{"formula": "gas-phase dissociation PCl2(SMe) → PCl(SMe) + Cl", "xc": "r²SCAN-D4//ωB97X-D3(BJ)", "remark": "not checked against measurements", "ΔE_diss(0 K) [eV]": 3.26}
{"formula": "the gas-phase dissociation SiMe2(OSiMe3)2 → CH3Si(O)(CH3)OSi(CH3)3 + SiMe3", "case": "parent molecule: octamethyltrisiloxane", "xc": "r²SCAN-D4//ωB97X-D3(BJ)", "remark": "not checked against measurements", "ΔE_diss(0 K) [eV]": 5.58}
{"formula": "reaction CF3CH2CF3(g) → CF3CH2(g) + CF3(g)", "case": "parent molecule: 1,1,1,3,3,3-hexafluoropropane", "xc": "ωB97M-V//ωB97X-D3(BJ)", "remark": "not checked against measurements", "ΔE_diss(0 K) [eV]": 4.24}
{"formula": "gas-phase SiHF3 fragmenting into SiHF2 and atomic fluorine", "xc": "B2GP-PLYP-D3(BJ)//ωB97X-D3(BJ)", "remark": "not checked against measurements", "ΔE_diss(0 K) [eV]": 6.94}
{"formula": "gas-phase CoCl(NH2) fragmenting into Co(NH2) and atomic chlorine", "xc": "PBE0-D3(BJ)//ωB97X-D3(BJ)", "remark": "not checked against measurements", "ΔE_diss(0 K) [eV]": 4.55}
{"formula": "gas-phase dissociation InMeBr → InMe + Br", "xc": "ωB97M-V//ωB97X-D3(BJ)", "remark": "not checked against measurements", "ΔE_diss(0 K) [eV]": 2.19}
{"formula": "the gas-phase dissociation GeMe2(OMe) → GeMe2 + OCH3", "xc": "CCSD(T)//ωB97X-D3(BJ)", "remark": "not checked against measurements; a structure keeps a stray imaginary mode", "ΔE_diss(0 K) [eV]": 2.73}
{"formula": "gas-phase dissociation BMe2(NMe2) → BMe(NMe2) + CH3", "xc": "r²SCAN-D4//ωB97X-D3(BJ)", "remark": "not checked against measurements", "ΔE_diss(0 K) [eV]": 3.97}
{"formula": "gas-phase dissociation Si(OH)(OMe)2 → Si(OH)(OMe) + OCH3", "xc": "r²SCAN-D4//ωB97X-D3(BJ)", "remark": "not checked against measurements", "ΔE_diss(0 K) [eV]": 2.90}
{"formula": "gas-phase dissociation InMe2Ph → InMe2 + Ph", "xc": "ωB97M-V//ωB97X-D3(BJ)", "remark": "not checked against measurements", "ΔE_diss(0 K) [eV]": 3.22}
{"formula": "gas-phase dissociation GaH2(OtBu) → GaH(OtBu) + H", "xc": "r²SCAN-D4//ωB97X-D3(BJ)", "remark": "not checked against measurements", "ΔE_diss(0 K) [eV]": 3.20}
{"formula": "gas-phase dissociation GaMe(OMe)2 → Ga(OMe)2 + CH3", "xc": "ωB97M-V//ωB97X-D3(BJ)", "remark": "not checked against measurements", "ΔE_diss(0 K) [eV]": 3.26}
{"formula": "gas-phase dissociation SiCl2(NEt2) → SiCl2 + NEt2", "xc": "B2GP-PLYP-D3(BJ)//ωB97X-D3(BJ)", "remark": "not checked against measurements", "ΔE_diss(0 K) [eV]": 2.33}
{"formula": "gas-phase dissociation GaMe2(nBu) → GaMe(nBu) + CH3", "xc": "B2GP-PLYP-D3(BJ)//ωB97X-D3(BJ)", "remark": "not checked against measurements", "ΔE_diss(0 K) [eV]": 3.18}
{"formula": "gas-phase dissociation HfCl3(NHtBu) → HfCl3 + NHtBu", "xc": "r²SCAN-D4//ωB97X-D3(BJ)", "remark": "not checked against measurements", "ΔE_diss(0 K) [eV]": 4.36}
{"formula": "gas-phase PHBr2 fragmenting into PHBr and atomic bromine", "xc": "ωB97M-V//ωB97X-D3(BJ)", "remark": "not checked against measurements", "ΔE_diss(0 K) [eV]": 2.64}
{"formula": "gas-phase AsOBr2 fragmenting into AsOBr and atomic bromine", "xc": "CCSD(T)//ωB97X-D3(BJ)", "remark": "not checked against measurements", "ΔE_diss(0 K) [eV]": 0.69}
{"formula": "gas-phase RhO(OH)2 fragmenting into Rh(OH)2 and atomic oxygen", "xc": "ωB97M-V//ωB97X-D3(BJ)", "remark": "not checked against measurements; unsure, as CCSD(T) disagrees", "ΔE_diss(0 K) [eV]": 3.49}
{"formula": "the gas-phase dissociation MoCpCl(CO)2 → MoCpCl(CO) + CO", "xc": "r²SCAN-D4//ωB97X-D3(BJ)", "remark": "not checked against measurements; a ground state's spin is unsure", "ΔE_diss(0 K) [eV]": 1.72}
{"formula": "gas-phase dissociation SnH2(py) → SnH2 + pyridine", "case": "py: pyridine", "xc": "r²SCAN-D4//ωB97X-D3(BJ)", "remark": "not checked against measurements", "ΔE_diss(0 K) [eV]": 1.01}
{"formula": "the gas-phase dissociation GaCl2I → GaClI + Cl", "xc": "r²SCAN-D4//ωB97X-D3(BJ)", "remark": "not checked against measurements", "ΔE_diss(0 K) [eV]": 3.99}
{"formula": "gas-phase PHBr2 fragmenting into PBr2 and atomic hydrogen", "xc": "B2GP-PLYP-D3(BJ)//ωB97X-D3(BJ)", "remark": "not checked against measurements", "ΔE_diss(0 K) [eV]": 2.94}
{"formula": "gas-phase dissociation RhCp(PF3) → RhCp + PF3", "xc": "ωB97M-V//ωB97X-D3(BJ)", "remark": "not checked against measurements; a ground state's spin is unsure", "ΔE_diss(0 K) [eV]": 1.75}
{"formula": "gas-phase FeI2 fragmenting into FeI and atomic iodine", "xc": "B2GP-PLYP-D3(BJ)//ωB97X-D3(BJ)", "remark": "not checked against measurements; a ground state's spin is unsure", "ΔE_diss(0 K) [eV]": 3.35}